aminated monoclinic HfO2(001), with 3.8 bridging NH2 and 3.8 bridging OH per nm², reaction N-H* + Hf(NMe2)4 → N-Hf(NMe2)3* + HNMe2 (Hf(NMe2)4 = tetrakis(dimethylamido)hafnium), 1.06 nm² cell; r²SCAN+rVV10 (remark: not checked against measurements; the slab has a lower form); ΔEr for forming the adsorbed products from the non-interacting reactants -1.63 eV; energy of the separated products relative to the separated reactants -1.12 eV; reaction energy from the separated reactants to the separated products, with the surface annealed -1.32 eV; by-product desorption energy 0.51 eV